Simulation summary

Task: estimate the PBEsol result for randomly placed In atoms on Al sites in NiAl (Pm-3m) (6.1 per 100 lattice sites, or 12% of the Al sites).
Answer: atomic RMSD from ideal lattice sites 0.09 Å and peak principal strain w.r.t. the perfect crystal of equal volume, any cell, error up to 2 percentage points 0.5 %

Q: What does PBEsol give for randomly placed Cu atoms on Ti sites in TiN (Fm-3m) (12.0 per 100 lattice sites, or 24% of the Ti sites)?
A: The atomic RMSD from ideal lattice sites is 0.19 Å and the peak principal strain w.r.t. the perfect crystal of equal volume, any cell, error up to 2 percentage points is 1.2 %.

Q: What does PBEsol give for random substitution of silicon by antimony in titanium silicide (TiSi2) (Fddd) (c = 11.9/100 per lattice site, or 18% relative to Si sites only)?
A: The atomic RMSD from ideal lattice sites is 0.12 Å and the peak principal strain w.r.t. the perfect crystal of equal volume, any cell, error up to 2 percentage points is 0.5 %.

Task: estimate the PBEsol result for random substitution of aluminum by tin in RuAl intermetallic (Pm-3m) (c = 6.1/100 per lattice site, or 12% relative to Al sites only).
Answer: atomic RMSD from ideal lattice sites 0.04 Å and peak principal strain w.r.t. the perfect crystal of equal volume, any cell, error up to 2 percentage points 0.1 %

Q: What does PBEsol give for random substitution of tantalum by copper in tantalum nitride (Ta2N) (P-3m1) (c = 12.1/100 per lattice site, or 18% relative to Ta sites only)?
A: The atomic RMSD from ideal lattice sites is 0.18 Å and the peak principal strain w.r.t. the perfect crystal of equal volume, any cell, error up to 2 percentage points is 2.5 %.

Task: estimate the PBEsol result for randomly placed Ge atoms on Ir sites in Ir (Fm-3m) (2.9 per 100 lattice sites).
Answer: atomic RMSD from ideal lattice sites 0.02 Å and peak principal strain w.r.t. the perfect crystal of equal volume, any cell, error up to 2 percentage points 0.1 %

Q: What does PBEsol give for random substitution of zirconium by ruthenium in zirconium nitride (ZrN) (Fm-3m) (c = 2.9/100 per lattice site, or 6% relative to Zr sites only)?
A: The atomic RMSD from ideal lattice sites is 0.07 Å and the peak principal strain w.r.t. the perfect crystal of equal volume, any cell, error up to 2 percentage points is 0.3 %.

Q: What does PBEsol give for randomly placed Co atoms on Ni sites in NiSi (Pnma) (12.0 per 100 lattice sites, or 24% of the Ni sites)?
A: The atomic RMSD from ideal lattice sites is 0.04 Å and the peak principal strain w.r.t. the perfect crystal of equal volume, any cell, error up to 2 percentage points is 2.2 %.

Q: What does PBEsol give for random substitution of copper by niobium in Cu (Fm-3m) (defect-to-lattice-site ratio 12.0:100)?
A: The atomic RMSD from ideal lattice sites is 0.11 Å and the peak principal strain w.r.t. the perfect crystal of equal volume, any cell, error up to 2 percentage points is 0.5 %.

Task: estimate the PBEsol result for random substitution of tungsten by tantalum in tungsten carbide (WC) (P-6m2) (c = 2.9/100 per lattice site, or 6% relative to W sites only).
Answer: atomic RMSD from ideal lattice sites 0.01 Å and peak principal strain w.r.t. the perfect crystal of equal volume, any cell, error up to 2 percentage points 0.0 %

Q: What does PBEsol give for random substitution of aluminum by niobium in CuAl2 intermetallic (I4/mcm) (c = 11.9/100 per lattice site, or 18% relative to Al sites only)?
A: The atomic RMSD from ideal lattice sites is 0.23 Å and the peak principal strain w.r.t. the perfect crystal of equal volume, any cell, error up to 2 percentage points is 2.2 %.